Calculations on La3WO6(BO3) [#173] with r2SCAN yield a formation energy of -3.32 eV/atom. With r2SCAN, we obtain for Ba8Hf3Ta4O24 [#65] a formation energy of -3.42 eV/atom. With r2SCAN, we obtain for Na5CuHf3Te3O18 [#2] a density of 5.74 g/cm³, an energy above competing phases of 64 meV/atom and a cohesive energy of 5.00 eV/atom. Calculations on KPb6TcS24 [#6] with HSE06 yield a calculated band gap of 0.40 eV. With r2SCAN, we obtain for Pt3Sn5Ge [#119] a net magnetic moment of 0.00 μB/atom. Calculations on Ba3Lu2Ag2O5Te2 [#139] with TASK yield a calculated excess of the least direct gap over the band gap in TASK of 0.00 eV. Calculations on Ca6MnN5 [P63/mcm] with r2SCAN yield a net magnetic moment of 0.00 μB/atom. With r2SCAN, we obtain for MnIr3 [#194] a density of 18.87 g/cm³, an energy above competing phases of 53 meV/atom, a cohesive energy of 6.33 eV/atom and a states at Fermi level of 0.95 per eV per atom. Calculations on Hf15MoC16 [#194] with r2SCAN yield a net magnetic moment of 0.00 μB/atom. Calculations on the (0001) surface plane of NaLi2Mg2Hf4B10 [#156] with r2SCAN yield a surface energy of 0.17 J/m2. With r2SCAN, we obtain for the (10-11) surface plane of La3CuSnS7 [#173] (remark: may be polar) a surface energy of 0.67 J/m2. Calculations on KP4N7 [#62] with r2SCAN yield a net magnetic moment of 0.00 μB/atom.